crystal  symmetry  case  method  remark  E_vac − E_CBM [eV]  experiment
arsenic triselenide (As2Se3)  P-3m1, No. 164  (0001) surface plane, outermost layer Se, subsurface As, from the bulk band edges  r²SCAN+rVV10  -  4.63  -
As2Se2S  R-3m, No. 166  (10-14) surface plane, outermost layer As, subsurface Se, from the bulk band edges  HSE06  -  4.32  -
alpha-zinc metaphosphate  C2/c, No. 15  (100) surface plane, outermost layer 2 O, subsurface P and O, from the bulk band edges  HSE06  -  4.91  -
Hf3CeO8  P-1, No. 2  (102) surface plane, outermost layer CeHfO6, subsurface 2 Hf, from the bulk band edges  HSE06  -  2.89  -
YbCs2Cl4  I4/mmm, No. 139  (001) surface plane, outermost layer Cl, subsurface Cs, from the bulk band edges  HSE06  The ionisation energy lies outside the usual range, so it may be wrong  0.67  -
BiAsN  Cm  (001) surface, ending in Bi over As, from the bulk band edges  r²SCAN+rVV10  -  3.57  -
AlSr2BaO4F  I4/mcm, No. 140  (100) surface plane, outermost layer Sr, subsurface 2 O, from the bulk band edges  r2SCAN  -  -1.02  -
rhenium dioxide trifluoride (ReO2F3)  P2_1/c, No. 14  (100) surface plane, outermost layer F, subsurface O, from the bulk band edges  r²SCAN+rVV10  -  5.37  -
C4H14F2N2O10P2U2  P-1, No. 2  (001) surface plane, outermost layer H (out of NHF), subsurface NF (out of NHF) and H, from the bulk band edges  HSE06  -  2.79  -
ZnScRhO4  Imma  (110) surface, ending in half a plane of Zn over 2 O, from the bulk band edges  r2SCAN  -  3.30  -
olivine-type sodium tetrachlorozincate  -  (110) surface plane, outermost layer 2 Cl, subsurface ZnCl, from the bulk band edges  r2SCAN  -  3.00  -
LiEu4C3N6I3  P6_3/mmc, No. 194  (11-21) surface plane, outermost layer N, subsurface I, Eu, N, LiC2 (out of LiC3), N, Eu, I, N and Eu2I, from the bulk band edges  HSE06  -  1.34  -
zinc-blende cadmium sulfide  F-43m, No. 216  (100) surface plane, outermost layer a half layer of Cd, subsurface S, from the bulk band edges  r2SCAN  -  4.29  CdS (P63mc): electron affinity 4.5 eV
Cu4Gd4Rb2S9  C2/m, No. 12  (001) surface plane, outermost layer S, subsurface Gd, from the bulk band edges  HSE06  -  2.96  -
trirutile cobalt antimonate  -  (001) surface plane, outermost layer SbO2, subsurface SbO2, from the bulk band edges  r²SCAN+U  -  4.77  -
SrB2S4  R-3  (0001) surface, ending in Sr over 3 S, from the bulk band edges  HSE06  -  3.78  -
MoCr2Ba3O9  P6_3/mmc, No. 194  (10-12) surface plane, outermost layer a half layer of Ba, subsurface BaO2, from the bulk band edges  HSE06  -  1.66  -
lithium orthogermanate (Li4GeO4)  Cmcm, No. 63  (110) surface plane, outermost layer Li, subsurface 2 Li, from the bulk band edges  r2SCAN  -  0.42  -
ScVO2(SeO3)2  P21/c  (011) surface, ending in half a plane of O over Se, O, O, half a plane of O and ScO, from the bulk band edges  r2SCAN  -  4.65  -
MgSb4Te7  P-3m1, No. 164  (0001) surface plane, outermost layer Te, subsurface Sb, Te and Sb, from the bulk band edges  r²SCAN+rVV10  -  4.21  -
potassium ozonide (KO3)  I4/mcm, No. 140  (110) surface plane, outermost layer a half layer of K, subsurface O, from the bulk band edges  HSE06  -  2.03  -
cadmium diphosphide (CdP2)  Pna2_1, No. 33  (110) surface plane, outermost layer Cd, subsurface CdP2, from the bulk band edges  r2SCAN  -  3.29  -
Na4SnO4  P-1  (011) surface, ending in Na over NaO, from the bulk band edges  r2SCAN  -  2.07  -
orthorhombic-I zirconia  Pbca, No. 61  (001) surface plane, outermost layer O, subsurface Zr, from the bulk band edges  r2SCAN  -  3.56  ZrO2 (phase not stated): electron affinity 2.4 eV
Cr4GaNiSe8  F-43m, No. 216  (111) surface plane, outermost layer Ga, subsurface 4 Se, from the bulk band edges  HSE06  -  5.54  -
ZnCdTeSe  R3m, No. 160  (01-18) surface plane, outermost layer ZnTe, subsurface CdSe, from the bulk band edges  r²SCAN+rVV10  -  4.32  -
CdSb2  I4_122, No. 98  (100) surface plane, outermost layer 2 Sb, subsurface Sb, from the bulk band edges  HSE06  -  4.73  -
ZnGeN2  I-42d  (101) surface, ending in half a plane of N over Zn, from the bulk band edges  r2SCAN  -  4.21  -
orthorhombic bismuth tantalate  -  (101) surface plane, outermost layer Bi, subsurface O, from the bulk band edges  r2SCAN  -  2.28  -
Co2K6O5  P4_2/mnm, No. 136  (111) surface plane, outermost layer K2O, subsurface K, from the bulk band edges  HSE06  -  -0.41  -
bismuth octaborate (Bi2B8O15)  P-1, No. 2  (001) surface plane, outermost layer O, subsurface BiB2O2, from the bulk band edges  HSE06  -  0.07  -
BiSrLi  Pnma, No. 62  (001) surface plane, outermost layer Li, subsurface Bi, from the bulk band edges  HSE06  -  1.80  -